DFT results

Q: What does r2SCAN+rVV10 give for the removal of one surface atom as SiF4(g) on (0001)-oriented α-quartz SiO₂ taken from a bare surface of siloxane bridges to a loading of 4.9 adsorbed HF per nm² (1.44 nm² surface cell) (remark: not checked against measurements; a rebuilt layer, which a real surface needn't reach; an upper bound)?
A: The lowest removal energy found among the sites, with any ligands supplied by the surface is 6.72 eV.